Computed values

CdYCsSe₃ in Cmcm, (130) slab by r2SCAN+rVV10 => surface energy γ 0.44 J/m2
Zn₂Rh₃Ti in Cmmm, (132) slab by r2SCAN+rVV10 => surface energy γ 2.44 J/m2
realgar (As₄S₄) in P2₁/c, phosphorus replacing sulfur (PS) by r2SCAN+rVV10, against HSE06's band edges => deepest defect energy level (above the VBM or below the CBM, whichever is closer) 1.25 eV, donor energy level below the bottom of the conduction band 1.79 eV, depth of the impurity acceptor level above the top of the valence band 1.29 eV
ZrHf₃N in Cm by r2SCAN+rVV10 => K0 140 GPa
HfTi3C2 in P-3m1, (20-21) surface by r2SCAN => surface energy γ 2.10 J/m2
naldrettite (Pd₂Sb) by r2SCAN+rVV10 => K0 146 GPa
Pd₃CoSi₈ in Pm3̄m by PBEsol => formation enthalpy -0.37 eV per atom
Pr3Ni13B2 in P6/mmm by r2SCAN (remark: 4f levels left out) => theoretical bandgap 0.00 eV
RhIn₃₁Te₁₆S₃₂ in P1 by r2SCAN+rVV10 => K0 20 GPa
HfCu₂Sr₂Se₅ in C2/m by r2SCAN+rVV10 => cell volume per atom 22.9 Å³/atom
Cs3TiTe3 in C2/m, (11-1) surface by r2SCAN => r2SCAN molecular adsorption energy of H₂ -0.07 eV
In32AsP31 in P-43m, (221) surface by r2SCAN+rVV10 (remark: may be polar) => surface energy γ 1.11 J/m2